Simulation summary

formula  symmetry  case  method  remark  result  measured
Mo3ReS8  P-6m2  +0.8% biaxial strain in the (0001) plane  GFN1-xTB (tight binding)  doubtful: it relaxed to a cell whose proportions differ from the given one's by over 8%  atomic volume 18.0 Å³/atom  -
titanium(IV) oxide (TiO<sub>2</sub>)  Fm-3m, cubic  on the lattice of HfO2  SevenNet-0 (machine-learned potential)  -  bulk modulus B 140 GPa  unstrained TiO2 (tetragonal): bulk modulus = 206 GPa (293 K, polycrystal average from single-crystal data)
BeTeO4  I-4  -  MACE-MPA-0 (machine-learned potential)  -  bulk modulus B 27 GPa  -
Cu<sub>3</sub>ISn<sub>2</sub>N  R3m, rhombohedral  -  PBEsol  -  ρ<sub>calc</sub> 7.072 g/cm^3; mean NN distance 2.179 Å; length of lattice vector a 5.738 Å; c 14.05 Å; mean first-shell distance at the Cu site 1.933 Å  -